Ca3BPO3 [P63/mmc], neutral P self-interstitial, 48-atom cell; DFT-PBEsol; net spin magnetic moment per cell 1 μ_B; maximum spin magnetic moment on a single atom 0.159 μ_B
CaLa4Zn5(110) surface [P4/mmm], 7.8 Å film; r²SCAN+SOC (remark: doubtful: it includes the strain energy of another functional's geometry); surface formation energy 0.83 J m-2